Simulation summary

## ordered TiPdGe0.5Si0.5 (space group R3m)
DFT (r2SCAN) results
remark: without LO-TO splitting
maximum zone-center phonon frequency (no LO-TO splitting): 319 cm-1

## Cs1 H2 Na1 Pt1 (space group R3m)
DFT-PBEsol results
remark: without LO-TO splitting
maximum zone-center phonon frequency (no LO-TO splitting): 2047 cm-1

## Cd7 S2 Se2 Te3 (space group R3m), using the Hg7S2Se2Te3 cell parameters
Stillinger-Weber (force field) results
remark: without LO-TO splitting
maximum zone-center phonon frequency (no LO-TO splitting): 346 cm-1

## CaS3 (space group Aea2), -2.25% biaxial strain in the (001) plane
DFT (r2SCAN) results
remark: without LO-TO splitting
maximum zone-center phonon frequency (no LO-TO splitting): 494 cm-1

## Ba1 O8 P2 Si1 (space group C2/m), -3% [010] uniaxial strain
DFT-PBEsol results
remark: without LO-TO splitting
maximum zone-center phonon frequency (no LO-TO splitting): 1200 cm-1

## C5 Hf1 Si2 W2 (space group R3m)
DFT-PBEsol results
remark: without LO-TO splitting
maximum zone-center phonon frequency (no LO-TO splitting): 831 cm-1

## antifluorite Mg2C, biaxial ε∥ = +1.5%, (110) plane
DFT-PBEsol results
remark: without LO-TO splitting
maximum zone-center phonon frequency (no LO-TO splitting): 408 cm-1

## La2 N1 O3 Pd2 (space group Fmmm), using the La2Ni2O3N cell parameters
DFT-PBEsol results
remark: without LO-TO splitting
maximum zone-center phonon frequency (no LO-TO splitting): 946 cm-1

## Al1 Au1 Ca1 In1 (space group Cmc21)
DFT-PBEsol results
remark: without LO-TO splitting
maximum zone-center phonon frequency (no LO-TO splitting): 272 cm-1

## Hf3PbO8 (space group Immm), -3% biaxial strain in the (001) plane
DFT-PBEsol results
remark: without LO-TO splitting
maximum zone-center phonon frequency (no LO-TO splitting): 825 cm-1

## Ni2 Sc3 Zn1 (space group P4/mmm), +2.4% biaxial strain parallel to (100), zero out-of-plane strain
DFT (r2SCAN) results
remark: without LO-TO splitting
maximum zone-center phonon frequency (no LO-TO splitting): 253 cm-1

## ordered Mg0.4Zn0.6S0.2Se0.8 (space group R3m)
PET-OMat-S (machine-learned potential) results
remark: without LO-TO splitting
maximum zone-center phonon frequency (no LO-TO splitting): 324 cm-1

## hexagonal HgO, +2.4% [0001] uniaxial strain
HSE06+D3 results
remark: without LO-TO splitting
maximum zone-center phonon frequency (no LO-TO splitting): 637 cm-1

## ordered LiAl0.5In0.5Se2 (space group I-4)
PET-OMAD-S (machine-learned potential) results
remark: without LO-TO splitting
maximum zone-center phonon frequency (no LO-TO splitting): 363 cm-1

## Bi5SbWO12 (space group P1)
DFT-PBEsol results
remark: without LO-TO splitting
maximum zone-center phonon frequency (no LO-TO splitting): 802 cm-1

## In4 S7 Sn1 (space group P-3m1)
r2SCAN+rVV10 results
remark: without LO-TO splitting
maximum zone-center phonon frequency (no LO-TO splitting): 290 cm-1